With DFT (LDA), we obtain for HfSiO4 (space group Fmmm, No. 69) a mean electron mass of 1.14 m_e.
Calculations on WMoS2Se2 (space group P-6m2, No. 187) with DFT (LDA) yield a mean electron mass of 0.49 m_e.
Calculations on Mg8S7Se (space group P3m1, No. 156) with DFT-PBEsol yield a mean electron mass of 0.25 m_e.
With DFT-r2SCAN, we obtain for CaSnO3 (space group Pm-3m, No. 221) (on the lattice of SrSnO3) a mean electron mass of 0.23 m_e.
Calculations on Pb2SnTiO6 (space group P4mm, No. 99) (+2.4% uniaxial strain along [110]) with DFT-r2SCAN yield a mean electron mass of 0.55 m_e.
With DFT (LDA), we obtain for Al2PAs (space group P3m1) (+1.2% shear strain between [1-100] and [0001]) (remark: doubtful) a mean electron mass of 0.32 m_e.
Calculations on WMo3S8 (space group Pmm2) (-0.75% biaxial strain in the (010) plane) with r2SCAN+D3(BJ) (remark: doubtful) yield a mean electron mass of 0.68 m_e.
Calculations on cubic perovskite PbSnO3 (-1% uniaxial strain along [001]) with vdW-DF-C09 yield a mean electron mass of 0.23 m_e.
Calculations on In2AlPAs2 (space group Imm2, No. 44) (+3% shear strain between [010] and [001]) with DFT-r2SCAN yield a mean electron mass of 0.08 m_e.
Calculations on PbSrTi2O6 (space group P4mm, No. 99) (-3% uniaxial strain along [110]) with DFT-PBEsol (remark: doubtful) yield a mean electron mass of 0.63 m_e.
With DFT-PBE, we obtain for AlBAs2 (space group R3m, No. 160) (+1.2% uniaxial strain along [1-100]) a mean electron mass of 0.11 m_e.
With DFT (LDA), we obtain for AgCuZrS3 (space group Cmcm) a mean electron mass of 0.34 m_e.